{"compound": "SnSiGeO6", "space_group": "P1, no. 1", "system": "biaxially strained by +2.4% in the (010) plane", "method": "WC", "electron effective mass m* [mₑ]": 0.50}
{"compound": "In3Al3As4P2", "space_group": "Cm, no. 8", "system": "pressurized to 1.5 GPa", "method": "DFT-PBEsol", "electron effective mass m* [mₑ]": 0.11}
{"compound": "Mg2HgZnS4", "space_group": "P3m1", "method": "PBEsol+D3(BJ)", "electron effective mass m* [mₑ]": 0.16}
{"compound": "ramsdellite titanium dioxide", "system": "under uniaxial strain of +3% in the [010] direction", "method": "DFT-HSE06", "electron effective mass m* [mₑ]": 2.55, "experiment": "unstrained TiO2 (anatase, I41/amd): electron mass = 1 m_e (smallest effective mass, slightly oxygen-deficient)"}
{"compound": "C7H5I2NO2", "space_group": "P-1, no. 2", "method": "DFT (LDA)", "remark": "doubtful", "electron effective mass m* [mₑ]": 8.03}
{"compound": "BaSb3", "space_group": "P2_1/c, no. 14", "method": "DFT-r2SCAN", "electron effective mass m* [mₑ]": 0.39}
{"compound": "TlAgMnSnI6", "space_group": "R3", "method": "DFT-r2SCAN", "electron effective mass m* [mₑ]": 0.74}
{"compound": "In4Ga2Se5S", "space_group": "P3m1", "system": "at 2 GPa", "method": "GLLB-SC", "electron effective mass m* [mₑ]": 0.13}
{"compound": "Sc4In3N7", "space_group": "I4/mmm, no. 139", "system": "biaxially strained by -0.5% in the (001) plane", "method": "DFT-r2SCAN", "electron effective mass m* [mₑ]": 0.34}
{"compound": "ordered BiInSe1.5Te1.5", "space_group": "R3m, no. 160", "method": "rev-vdW-DF2", "remark": "doubtful: the gap is so narrow that the bands may be inverted", "electron effective mass m* [mₑ]": 0.19}
{"compound": "SnWS4", "space_group": "R3m", "method": "mTASK", "electron effective mass m* [mₑ]": 0.39}
{"compound": "ordered In0.5Sc0.5N", "space_group": "Pmc2_1, no. 26", "system": "using the InGaN2 cell parameters", "method": "TPSS", "electron effective mass m* [mₑ]": 0.36}